{"formula": "clean GaN(10-10) slab", "case": "surface Ga atom (bonded to 3 N, and to F of the adsorbate; 0.1 Å below the adsorbate-free surface's top heavy atom) beside intact adsorbed BF3, areal coverage of 1.01 per square nanometer", "xc": "HSE06 ΔSCF on r²SCAN+rVV10 geometries", "remark": "its lab check passed, but had no case like this; partly dissociated, with a bond stretched by over 18%; its calibration, in a metal, may not carry over", "core-level Ga 2p3/2 binding energy (from the vacuum level of the adsorbate-free surface, calibrated to one measured line) [eV]": 1122.04}